Calculated properties

With r²SCAN on rescaled PBEsol geometries, we obtain for a freestanding 1.19 nm thick membrane with (0001) surface orientation, made of Co in #194 (6 atomic planes, ordered array of 9.6 Cl adatoms per nm² on the upper surface) (remark: not checked against measurements; the adsorbed atoms are so close that they probably repel and overlap) an adsorption energy per Cl atom (against ½ Cl2, negative if bound, without zero-point energy) of -1.00 eV.